LDA run on scandium nitride, (001)-oriented film, approximately 11 Å thick, with Al on the outermost Sc sites (remark: doubtful: the gap is so narrow that the bands may be crossed or inverted) finished: calculated smallest valence-to-conduction band gap at the same k-point = 0.153 eV
PBEsol run on NbTiBa2O6 [P4/mmm], H_i^{0} defect, 30-atom simulation cell, with respect to the elemental phases finished: E_f = 1.3 eV
optB86b-vdW run on indium monosulfide [P6_3/mmc], two-dimensional structure, 4L finished: ionization potential (IP) = 6.1 eV
PBE run on Al2Ga2N3As [P3m1], Cd_Ga defect (4-fold site), site fraction 1/8 (remark: doubtful) finished: ΔE_sub = 0.6 eV